DFT results

Within transition-state theory on rev-vdW-DF2//r2SCAN+rVV10, bis(cyclopentadienyl)ruthenium adsorbed on a full inhibitor layer of (dimethylamino)trimethylsilane (bound by SiMe3(NMe2) → SiC5H14N* + ½ H2; 1.9 per nm²), less one molecule per cell, on bare Ru(0001) surface (1.57 nm² cell, gas at 10 Pa) (remark: not checked against measurements; with estimated vibrations) is found to have a log10 of the fractional coverage of physisorbed or chemisorbed intact molecules in equilibrium with the gas at 250 °C, not counting reactions of -5.0.
Tricarbonyl(1,3-cyclohexadiene)ruthenium adsorbed on a full inhibitor layer of butylphosphonic acid (bound by BuPO3H2 + OH* → PC4H10O3* + H2O; 3.4 per nm²), less one molecule per cell, on amorphous SiO2 with 4.1 OH per nm² (1.45 nm² cell, gas at 10 Pa) was studied in transition-state theory on r2SCAN+rVV10 (remark: not checked against measurements; one patch of a glass that a learned potential made; the slab has a lower form; with estimated vibrations), where its log10 of the fractional coverage of physisorbed or chemisorbed intact molecules in equilibrium with the gas at 250 °C, not counting reactions equals -6.9.
HfI4 adsorbed on a full inhibitor layer of pyridine (bound by pyridine → C5H4N* + ½ H2; 4.7 per nm²) on bare W(110) surface (1.48 nm² cell, gas at 10 Pa) was studied in transition-state theory on optB88-vdW//r2SCAN+rVV10 (remark: not checked against measurements; with estimated vibrations), where its log10 of the fractional coverage of physisorbed or chemisorbed intact molecules in equilibrium with the gas at 250 °C, not counting reactions equals -9.0.
Tricarbonyl(trimethylenemethane)ruthenium adsorbed on a full inhibitor layer of hexafluoroacetylacetone (enol) (bound by Hhfac + NH2* → C5HO2F6* + NH3; 1.7 per nm²), less one molecule per cell, on amorphous Si3N4 with 4.3 NH2 and 4.3 NH per nm² (1.16 nm² cell, gas at 10 Pa) was studied in transition-state theory on r2SCAN+rVV10 (remark: not checked against measurements; one patch of a glass that a learned potential made; the slab has a lower form; with estimated vibrations), where its log10 of the fractional coverage of physisorbed or chemisorbed intact molecules in equilibrium with the gas at 250 °C, not counting reactions equals -7.0.
Tricarbonyl(cycloheptatriene)molybdenum adsorbed on a full inhibitor layer of acetic acid (bound by AcOH + OH* → C2H3O2* + H2O; 5.4 per nm²) on amorphous Al<sub>2</sub>O<sub>3</sub> surface bearing 7.2 OH groups per nm² (1.11 nm² cell, gas at 10 Pa) was studied in transition-state theory on rev-vdW-DF2//r2SCAN+rVV10 (remark: not checked against measurements; one patch of a glass that a learned potential made; the reference layer relaxed to a lower form; the slab has a lower form; with estimated vibrations), where its log10 of the fractional coverage of physisorbed or chemisorbed intact molecules in equilibrium with the gas at 250 °C, not counting reactions equals -9.2.